DFT results

Li8PaO6 in #148
functional: r2SCAN+rVV10
remark: the magnetic order is undecided
total magnetic moment per atom: 0.00 Bohr magnetons per atom